Calculated properties

rev-vdW-DF2 gives MoF2 adsorbed on Mo/Si-terminated tetragonal MoSi2(110) a minimum bond length from adsorbed-species molybdenum to surface silicon of 2.34 angstrom, a d_min(Mo_ads-Mo_surf) of 2.87 angstrom, a minimum bond length from adsorbed-species fluorine to surface molybdenum of 2.25 angstrom and a Mo-F bond length of the adsorbed species of 1.99 angstrom.
rev-vdW-DF2 gives MoOBr₃* on Si-terminated Mo₅Si₃(110) a minimum bond length from adsorbed-species molybdenum to surface silicon of 2.44 angstrom, a d_min(Mo_ads-Mo_surf) of 3.05 angstrom, a minimum bond length from adsorbed-species bromine to surface molybdenum of 2.60 angstrom, a minimum bond length from adsorbed-species oxygen to surface silicon of 1.64 angstrom, a longest Mo-Br bond length in the adsorbate of 2.95 angstrom and a Mo-O bond length of the adsorbed species of 2.03 angstrom.
rev-vdW-DF2 predicts that MoO₂F₂ adsorbed on Mo(110) with an Si precoverage of 10.7 nm⁻² (1.12 nm² cell) (remark: the surface itself rearranges; an adsorbed state may be short-lived) has a minimum bond length from adsorbed-species molybdenum to surface silicon of 2.43 angstrom, a minimum bond length from adsorbed-species oxygen to surface silicon of 1.64 angstrom, a longest Mo-F bond length in the adsorbate of 1.91 angstrom and a longest Mo-O bond length in the adsorbate of 1.95 angstrom.